[MACE-MPA-0 (machine-learned potential)] BaLaPd2Ga2 (P-3m1), (11-20) surface, 9.0 Å film: surface energy = 0.71 J/m²
[GGA-PBEsol] SnCsSbBr₆(11-20) surface (P312), 11.2 Å film: ionization energy = 6.30 eV
[r²SCAN] rock-salt GaP (Fm-3m), neutral interstitial lithium, 32-atom cell, Ga-rich: formation energy = -0.55 eV
[GGA-PBEsol] perovskite NiKF₃, strontium dopant on a potassium site, 1 in 6 (remark: doubtful): net spin moment of the cell = 0.001 μB, largest spin moment on one atom = 1.442 μB